Calculated properties

Calculations on Zr3Ti3CoSe2 in #189 with MACE-MPA-0 (machine-learned potential) yield a volume of 17.3 Å³ per atom.